First-principles data

Nb6Si5 [Ibam] / DFT (r2SCAN) / imaginary part of the interband dielectric function at 0.5 eV: 83 / imaginary part of the interband dielectric function at 0.75 eV: 51 / imaginary part of the interband dielectric function at 1 eV: 39 / imaginary part of the interband dielectric function at 1.25 eV: 34 / imaginary part of the interband dielectric function at 1.5 eV: 26 / imaginary part of the interband dielectric function at 2 eV: 19
simple hexagonal graphite (C) / r2SCAN+rVV10 / Bader volume averaged over C sites: 9.3 Å³
rhombohedral K3Cr3TiO8 [R-3m, No. 166] / r2SCAN+U / calculated smallest direct gap: 2.74 eV
Sr4NiSn8 [Pmm2], 119Sn Mössbauer spectrum / DFT (r2SCAN) / mean isomer shift δ with respect to CaSnO3 or SnO2: 2.32 mm/s
Ta2VMn3 [P4/mmm] / DFT (r2SCAN) / ratio of absorption cross-section to particle volume for a small sphere suspended in water at wavelengths of 400 to 700 nm: 7.0 μm²/μm³ / ratio of absorption cross-section to particle volume for a small sphere suspended in water at wavelengths of 700 to 1350 nm: 2.0 μm²/μm³
monoclinic InAlSnF6 [Cm, No. 8] / r2SCAN+rVV10 / second-order elastic constant C11: 72.6 GPa / second-order elastic constant C12: 47.1 GPa / second-order elastic constant C13: 10.8 GPa / second-order elastic constant C22: 40.9 GPa / second-order elastic constant C23: 17.0 GPa / second-order elastic constant C33: 24.4 GPa
triclinic LaTaN3 [P1, No. 1] / r2SCAN shifted to the HSE06 gap / n (λ = 589 nm, E at 39° to c): 3.08 / real part of the refractive index at 589 nm with the electric field 27° off the b axis: 3.16 / refractive index at 589 nm in a direction 51° from the a axis: 3.32
tetragonal Y4Pt3Ga16 [P4/mmm, No. 123] / DFT (r2SCAN) / ratio of absorption cross-section to particle volume for a small sphere suspended in water at wavelengths of 400 to 700 nm: 11 μm²/μm³ / ratio of absorption cross-section to particle volume for a small sphere suspended in water at wavelengths of 700 to 1350 nm: 3.4 μm²/μm³
tetragonal Pd6CuAg [P4/mmm, No. 123] / DFT (r2SCAN) / ratio of absorption cross-section to particle volume for a small sphere suspended in water at wavelengths of 400 to 700 nm: 17 μm²/μm³ / ratio of absorption cross-section to particle volume for a small sphere suspended in water at wavelengths of 700 to 1350 nm: 3.8 μm²/μm³
rhombohedral Ba4NiRe2O12 [R-3m, No. 166] / r2SCAN+U / μ_0M_s: 0.090 T
rhombohedral Hf2Fe9Al8 [R-3m, No. 166] / DFT (r2SCAN) / modulus of elasticity in shear: 96.0 GPa / modulus of elasticity in tension: 230 GPa / Poisson's ratio: 0.19 / calculated density: 6.77 g/cc / bulk modulus (K): 125 GPa / universal elastic anisotropy index: 0.51
Mn2Fe5Si8O24 [Pnnm] / r2SCAN+U / ΔHf: -2.57 eV atom⁻¹
monoclinic C8H18N2NiS2 [Pc, No. 7] / r2SCAN+rVV10 / energy separation ΔE to the next valence band: 0.00 eV
tetragonal Ac2CuRuO6 [I4/m, No. 87] / hybrid DFT (HSE06) / calculated Eg: 1.39 eV
TeS [P212121] / r2SCAN+rVV10 / electron effective mass: 0.73 m₀
La3Ti2N6 [I4/mmm] / DFT (r2SCAN) / NN Ti–N separation: 1.89 Å / NN La–N separation: 2.49 Å
monoclinic W2CuP3 [C2/m, No. 12] / DFT (r2SCAN) / imaginary part of the interband dielectric function at 3 eV: 15 / imaginary part of the interband dielectric function at 5 eV: 13
KCuZrSe3 [Cmcm] / DFT (r2SCAN) / second-order elastic constant C11: 104 GPa / second-order elastic constant C12: 17.1 GPa / second-order elastic constant C13: 15.0 GPa / second-order elastic constant C22: 42.5 GPa / second-order elastic constant C23: 15.8 GPa / second-order elastic constant C33: 124 GPa
orthorhombic MgRuSn2 [Cmcm, No. 63] / DFT (r2SCAN) / net magnetization: 0.00 μB per atom
tetragonal LaMnO4 [I4_1/amd, No. 141] / r2SCAN+U shifted to the HSE06 gap / photon energy at which the direct absorption coefficient reaches 1 μm⁻¹: 3.22 eV / calculated optical absorption onset relative to Eg: 0.12 eV / photon energy at which the direct absorption coefficient reaches 10 μm⁻¹: 3.22 eV / absorption coefficient at 589 nm from direct transitions: 0.00 per μm / ideal solar cell efficiency for a 0.5 μm thick absorber with direct absorption only: 2.6 %
monoclinic CrP2O7 [P2_1/c, No. 14] / r2SCAN+U / hole effective mass along the b axis: 3.3 m₀ / hole effective mass at 6 degrees from the crystallographic a direction: 3.5 m₀ / effective mass of holes at 6° to the ab-plane normal: 6.6 m₀
CuSnSb [P3m1] / r2SCAN+rVV10 / cell volume per atom: 22.6 Å³/atom
orthorhombic NbMnCoPt [Pmmm, No. 47] / DFT (r2SCAN) / modulus of elasticity in shear: 93.9 GPa / modulus of elasticity in tension: 242 GPa / Poisson's ratio: 0.29 / calculated density: 11.9 g/cc / bulk modulus (K): 188 GPa / universal elastic anisotropy index: 0.55
tetragonal SrMnSi [P4/nmm, No. 129] / hybrid DFT (HSE06) / calculated smallest direct gap: 0.18 eV
trigonal MnThI6 [P-31m, No. 162] / r2SCAN+U+rVV10 shifted to the HSE06 gap / photon energy at which the direct absorption coefficient reaches 1 μm⁻¹: 3.29 eV / calculated optical absorption onset relative to Eg: 0.34 eV / photon energy at which the direct absorption coefficient reaches 10 μm⁻¹: 3.80 eV / absorption coefficient at 589 nm from direct transitions: 0.00 per μm / ideal solar cell efficiency for a 0.5 μm thick absorber with direct absorption only: 2.0 %
tetragonal HfNi4Al3 [P4/mmm, No. 123] / DFT (r2SCAN) / NN Ni–Al separation: 2.51 Å / NN Hf–Ni separation: 2.61 Å
2H-MoTe2 [P63/mmc] / r2SCAN+rVV10 / bulk modulus divided by modulus of rigidity: 1.34 / longitudinal wave velocity: 3.23 km s⁻¹ / shear-wave speed cs: 1.98 km s⁻¹ / average sound velocity: 2.18 km s⁻¹ / Debye temperature: 220 K / κL,min: 0.46 W m⁻¹ K⁻¹
monoclinic Cs3TlFe2Cl8 [C2, No. 5] / r2SCAN+U+rVV10 / cell volume per atom: 32.4 Å³/atom
trigonal TlCrGe2Br8 [P-3, No. 147] / r2SCAN+U+rVV10 / local magnetic moment on Cr: 2.88 Bohr magnetons
orthorhombic Na2Ge2S5 [Cmcm, No. 63] / r2SCAN shifted to the HSE06 gap / RI (long-wavelength limit): 2.13 / ε∞: 4.52 / optical constant n at 589 nm: 2.21 / birefringence Δn at long wavelengths: 0.049 / double refraction for 589 nm light: 0.061 / νd: 17
rhombohedral RaPbF6 [R-3, No. 148] / hybrid DFT (HSE06) / calculated Eg: 5.37 eV
tetragonal Y4SnSb2 [I-42d, No. 122] / r2SCAN+rVV10 / magnitude of ms(Y) with SOC: 0.24 Bohr magnetons / spin contribution to the total magnetic moment with SOC: 1.99 μB per formula unit